Simulation summary

Co3Pd2 (P4/mmm); DFT-PBEsol; bulk modulus: 218 GPa
Ni10Au2In3Bi (Pmmm); DFT-r2SCAN; volume: 14 Å³/atom
AgPSe (Pnma), -1.6% biaxial strain in the (001) plane; MACE-MPA-0 (machine-learned potential); energy relative to the unstrained cell: 1.762 meV/atom; mean in-plane stress, positive in tension: -0.776 GPa
ZrV2SnSe8 (P-3m1), spins ferromagnetic; r2SCAN+D3(BJ); volume: 23 Å³/atom
TaPt6Ni2 (C2/m); DFT-r2SCAN; formation energy: -0.4 eV/atom
fcc argon (Fm-3m); PET-OMat-S+D3(BJ) (machine-learned potential); volume: 39 Å³/atom
sulfur (Pnnm), at 3 GPa; r2SCAN+D3(BJ); mean electron effective mass: 0.50 m_e
ordered Mg0.25Hg0.75Se (Pc), +1% uniaxial strain along [001]; DFT-r2SCAN; lattice constant a: 7.511 Å; lattice constant b: 8.617 Å; lattice constant c: 7.594 Å; density: 6.782 g/cm³; mean distance to the nearest neighbour: 2.629 Å; shortest distance from Hg to its first shell of neighbours: 2.669 Å
Ca2ScRuO6 (C2/m), on the lattice of Sr2ScRuO6; DFT-HSE06; calculated band gap: 2.0 eV
cubic cadmium sulfide (F-43m), +3% uniaxial strain along [110]; DFT-HSE06; calculated smallest direct gap: 1.998 eV; hole mass (harmonic mean over directions): 0.410 m_e; energy relative to the unstrained cell: 3.681 meV/atom; uniaxial stress, positive in tension: 1.546 GPa; vs measured: unstrained CdS (sphalerite, F-43m): band gap = 2.4 eV; unstrained CdS (wurtzite, P63mc): hole mass = 0.8 m_e
PdPbI6 (R-3m); r2SCAN+rVV10; volume: 41 Å³/atom
CaTiCl6 (R-3m); DFT-PBEsol; mean electronic relative permittivity: 2.611; long-wavelength refractive index (mean over directions): 1.616; birefringence (extraordinary less ordinary index): 0.206
AgCu8 (R-3); DFT (LDA) (remark: doubtful: it includes the strain energy of another functional's geometry); formation energy: 0.1 eV/atom
C2H2N6O4 (P2_1/c), at 6 GPa; r2SCAN+rVV10; calculated band gap: 3.2 eV
YNbSe4 (C2/c), +2.25% biaxial strain in the (100) plane; DFT-r2SCAN; lattice constant a: 8.144 Å; lattice constant b: 14.47 Å; lattice constant c: 6.584 Å; density: 5.386 g/cm³; mean distance to the nearest neighbour: 2.584 Å; shortest distance from Se to its first shell of neighbours: 2.451 Å
NbVN2 (Pmm2); DFT-r2SCAN; density: 7.321 g/cm³; mean distance to the nearest neighbour: 2.132 Å